DFT results

With r2SCAN on r2SCAN+rVV10 geometries, we obtain for intact adsorbed HfCl4 on Ru(0001)-(2×2) with 0.25 ML of O in hcp sites (coverage = 0.99/nm2) a Φ_(surface+adsorbate) of 5.43 eV. With r2SCAN on r2SCAN+rVV10 geometries, we obtain for intact adsorbed HfF4 on uncovered (110) face of molybdenum (coverage = 0.89/nm2) a Φ_(surface+adsorbate) of 4.93 eV. Calculations on reacted B2H6 (split into B2H3 (on Ir) and 3 × H (on Ir)) on uncovered (111) face of iridium (coverage = 0.98/nm2) with r2SCAN on r2SCAN+rVV10 geometries (remark: other products may be lower) yield a Φ_(surface+adsorbate) of 5.19 eV.